DFT results

According to optB88-vdW//rev-vdW-DF2, the reaction RuCp2* + H* → Ru(Cp)* + CpH* on Ru(10-15) (remark: the same calculation in rev-vdW-DF2 missed its lab check; only an estimate, as no saddle converged) has an energy barrier measured from the isolated adsorbed reactants of 1.41 eV.
At the optB88-vdW//rev-vdW-DF2 level, the reaction CH3CC* + O* → CH2CC* + OH* on the Mo(321) surface (remark: the same calculation in rev-vdW-DF2 missed its lab check) shows an energy barrier measured from the isolated adsorbed reactants of 1.46 eV.